Computed values

TiSi (space group P4/mmm, tetragonal), constrained to the TiAl lattice by PBEsol+DMFT → largest lasting moment of a d shell in the paramagnet 0.137 μB, largest instantaneous moment of a d shell 1.617 μB, mass enhancement of the quasiparticles 1.171
Ba2Mg4CoPt (space group Amm2, orthorhombic), ordered, space group Amm2, 44% unlike pairs by PBEsol+DMFT → largest lasting moment of a d shell in the paramagnet 0.717 μB, largest instantaneous moment of a d shell 1.384 μB, mass enhancement of the quasiparticles 1.531
Fe3Co (space group Immm, orthorhombic), under biaxial strain of +1.5% in the (010) plane by PBEsol+DMFT → largest lasting moment of a d shell in the paramagnet 2.195 μB, largest instantaneous moment of a d shell 2.566 μB
Mn2Au3 (space group I4/mmm) by PBEsol+DMFT → largest lasting moment of a d shell in the paramagnet 3.905 μB, largest instantaneous moment of a d shell 3.988 μB
Zr2V2B3 (space group C2/m, monoclinic) by PBEsol+DMFT → largest lasting moment of a d shell in the paramagnet 0.224 μB, largest instantaneous moment of a d shell 1.770 μB, mass enhancement of the quasiparticles 1.169
W2Mo2CrN5 (space group P-6m2, hexagonal), ordered, space group P3m1, 18% unlike pairs by PBEsol+DMFT → largest lasting moment of a d shell in the paramagnet 1.360 μB, largest instantaneous moment of a d shell 2.370 μB, mass enhancement of the quasiparticles 1.649
Ti2MnFeIr2Al2 (space group P-4m2, tetragonal) by PBEsol+DMFT → largest lasting moment of a d shell in the paramagnet 1.071 μB, largest instantaneous moment of a d shell 2.098 μB, mass enhancement of the quasiparticles 1.755
Ti6Al2PN (space group C2/m, monoclinic) by PBEsol+DMFT → largest lasting moment of a d shell in the paramagnet 0.146 μB, largest instantaneous moment of a d shell 1.645 μB, mass enhancement of the quasiparticles 1.219
Lu5FeAg4 (space group P4/mmm, tetragonal), constrained to the Sc5FeAg4 lattice by PBEsol+DMFT → largest lasting moment of a d shell in the paramagnet 0.268 μB, largest instantaneous moment of a d shell 1.658 μB, mass enhancement of the quasiparticles 1.074
FeGaAl (space group I4mm), at 6 GPa by PBEsol+DMFT → largest lasting moment of a d shell in the paramagnet 0.160 μB, largest instantaneous moment of a d shell 1.623 μB, mass enhancement of the quasiparticles 1.408
Zn2CrS4 (space group P1, triclinic) by PBEsol+DMFT (remark: not the ground state) → largest lasting moment of a d shell in the paramagnet 1.255 μB, largest instantaneous moment of a d shell 2.183 μB
half-Heusler TiPtGe (space group F-43m), -0.75% uniaxial strain along [110] by PBEsol+DMFT → largest lasting moment of a d shell in the paramagnet 0.000 μB, largest instantaneous moment of a d shell 1.573 μB